{"compound": "the gas-phase dissociation GeH2(NMe2)2 → GeH2(NMe2) + NMe2", "method": "r2SCAN-D4//ωB97X-D3(BJ)", "remark": "not checked against measurements", "bond dissociation energy at 0 K [eV]": 2.64}
{"compound": "the gas-phase dissociation CrO2I2 → CrO2I + I", "method": "PBE0-D3(BJ)//ωB97X-D3(BJ)", "remark": "not checked against measurements; the double hybrid and the other functionals disagree", "bond dissociation energy at 0 K [eV]": 1.80}
{"compound": "the gas-phase dissociation SiCl(NHMe) → Si(NHMe) + Cl", "method": "r2SCAN-D4//ωB97X-D3(BJ)", "remark": "not checked against measurements", "bond dissociation energy at 0 K [eV]": 4.47}
{"compound": "gas-phase dissociation SiMe3(NHSiMe3) → SiMe3 + NHSiMe3", "method": "PBE0-D3(BJ)//ωB97X-D3(BJ)", "remark": "not checked against measurements", "bond dissociation energy at 0 K [eV]": 4.75}